1. wurtzite GaN in P63mc, Li on Ga's site next to interstitial H, charge 0, spin 1/2, about Cs symmetry, nucleus: Ga with 4 N at 1.92 to 1.94 Å, 1.94 Å from the atom with the most spin, mean of 2 alike: DD-PBE0 on HSE06 geometries e²qQ/h for ⁶⁹Ga 13.0 MHz, atomic spin population (Voronoi partitioning) -0.006 electrons